Calculated properties

trigonal Zn4HfTe6 [No. 164] was studied in DFT-r2SCAN, where its volume equals 30.1 Å³ per atom.
tetragonal Hg7In2Se8S2 [No. 81] was studied in r²SCAN+rVV10, where its volume equals 27.5 Å³ per atom.